According to PBEsol, the (001) Ag<sub>2</sub>ZnF<sub>5</sub> surface (Cmcm) (10.6 Å thick film) has a calculated band gap of 0.00 eV.
According to r²SCAN, the (001) surface of CrAl2 (I41/amd) (17.3 Å film) has a mean distance to the nearest neighbour of 2.696 Å, a distance between the film's outermost nuclei of 16.01 Å and a shortest distance between two atoms of 2.665 Å.
According to SG4, LiScZrCoCu<sub>2</sub>Al<sub>3</sub> (Pm) (remark: doubtful: the cell and its end members may not have kept one structure) has an energy of mixing from Sc2ZrCoCu2Al3 and Li2ZrCoCu2Al3 in the Amm2 structure of 29.63 meV/atom.
According to HSE06, Sn substituting for Mg (next to 3 Ga, 2 Mg and 3 Zn) in Mg10Zn3Ga3 (P-62m) (1 in 20) (remark: doubtful: it includes the strain energy of another functional's geometry) has a substitution energy of 0.43 eV.
At the HSE06 level, a neutral N vacancy (next to 1 Al and 3 Ga) in Ga<sub>5</sub>AlN<sub>4</sub>P<sub>2</sub> (P3) (periodic cell with 36 atoms) (remark: doubtful: the k-mesh, or the interpolation on it, may be too coarse) shows a net spin moment of the cell of 0.250 μB and a largest spin moment on one atom of 0.028 μB.
According to r²SCAN, a neutral Ga-on-P antisite (site 1 of 6) in InGa5P6 (Pm) (24-atom cell, from the pure elements) has a defect formation energy of 2.47 eV.
At the r2SCAN+D3(BJ) level, the (11-20) surface of Rb2LiRhH6 (P-3m1) (8.9 Å film) shows an ionization energy of 4.51 eV.
According to PBEsol, the (111) surface of Cs2CeCl6 (Fm-3m) (18.3 Å film) has an electron affinity of 5.16 eV.
At the rVV10 level, PdSnSe3 (P21/m) (remark: without LO-TO splitting) shows a top optical phonon of 192 cm-1.
According to PBEsol, Pd4CdGa (P1) has a density of states within about 0.4 eV of the Fermi level of 0.371 states/eV per atom and an energy of mixing from Pd2Cd and Pd2Ga in the C2/m structure of 7.348 meV/atom.
According to r2SCAN+SOC, the (101) surface of V5Se4 (I4/m) (12.3 Å film) (remark: doubtful: the cells may differ in a second way, such as a distortion that only some of them made, so their differences needn't come from the stated change) has a density of states within about 0.2 eV of the Fermi level of 0.610 states/eV per atom.
At the PBEsol level, FeCoPd<sub>4</sub> (P4/mmm) (remark: without LO-TO splitting) shows a top optical phonon of 262 cm-1.